DFT results

With rev-vdW-DF2, we obtain for SiH3 on EtCp-precovered (1.9 nm⁻²) Ni/Si-terminated NiSi(111) (1.54 nm² cell) a shortest adsorbate-surface Si-Si bond length of 2.35 angstrom and a Si–H bond length in the adsorbate of 1.50 angstrom.